Computed values

Within r²SCAN, CsLuTi$_{2}$O$_{6}$ [Amm2, No. 38] (pressure: 4.5 GPa) is found to have a hole mass (harmonic mean over directions) of 1.421 m_e.

BaPbZr2O6 [I4mm] (+1.6% biaxial strain in the (001) plane) was studied in GGA-PBEsol, where its volume equals 14.9 Å³/atom.